* rutile titanium dioxide, Ca-for-Ti substitution (Ca_Ti): DD-RSH-CAM nearest-neighbour Ca–O distance, charge state 0 2.11 Å, Ca displacement from the ideal lattice site, charge state 0 0.37 Å, nearest-neighbour Ca–O distance, charge state -1 2.18 Å, Ca displacement from the ideal lattice site, charge state -1 0.07 Å, nearest-neighbour Ca–O distance, charge state -2 2.19 Å, Ca displacement from the ideal lattice site, charge state -2 0.01 Å